Computed values

* GaCdInO4 in R3m: r²SCAN reciprocal of the direction-averaged inverse hole effective mass 1.438 m_0
* Hf8N5 in P-4m2, under uniaxial strain of +3.6% in the [001] direction: PET-OMat-S (machine-learned potential) strain energy 13.40 meV/atom, σ (uniaxial, tension positive) 8.219 GPa
* Sn4Hg2Se3Te3 in P2/m, under 4 GPa: r²SCAN electronic DOS in a window of about ±0.4 eV centered on the Fermi energy 0.319 states/eV per atom
* BaCd2CTe in P3m1: PET-MAD-S 1.6 (machine-learned potential) G_Hill 26.15 GPa, VRH Young's modulus 66.91 GPa, C11 77.64 GPa, C12 32.44 GPa, C13 35.82 GPa, C33 93.56 GPa
* AlF3 in Pm-3m, -1% biaxial strain in the (001) plane: GW (G₀W₀@PBEsol) calculated minimum vertical band gap 13.31 eV [experiment: unstrained AlF3 (R-3c): band gap 11.0 eV (approximate value)]
* lead metaniobate in R3, (0001) biaxial strain, ε_∥ = +1.5%, ε_⊥ = 0: PET-OMAD-S (machine-learned potential) strain energy 3.664 meV/atom, average in-plane stress (tensile positive) 2.766 GPa
* Hf2Zr2NbN5 in R3m, -1.5% biaxial strain in the (0001) plane: PBE unit cell dimension a 3.169 Å, lattice constant c 39.73 Å, volumetric mass density 10.13 g/cm³, average nearest-neighbor distance 2.244 Å, shortest bond length from N to its first coordination sphere 2.217 Å, maximum first-shell bond length around nitrogen 2.299 Å
* SrPbCl4 in P4/nmm: rev-vdW-DF2 enthalpy of formation -1.86 eV per atom